Calculated properties

r2SCAN+U run on Mn2ScO6 (P-31m) finished: bare conduction-electron plasma energy Ep = 1.13 eV, unscreened plasma energy (minimum over polarisation directions) = 1.07 eV, lowest bulk plasmon energy = 1.09 eV, width of the transparency window above the plasmon = 0.00 eV, opaque-surface solar absorptance α_sol = 78 %, T_lum (film thickness 10 nm) = 84 %
r²SCAN run on hexagonal PrNi4B (P6/mmm, hexagonal) finished: bare conduction-electron plasma energy Ep = 3.48 eV, unscreened plasma energy (minimum over polarisation directions) = 2.64 eV, lowest bulk plasmon energy = 11.97 eV, plasmonic figure of merit −ε′/ε″ at 633 nm = 0.28, opaque-surface solar absorptance α_sol = 38 %, T_lum (film thickness 10 nm) = 21 %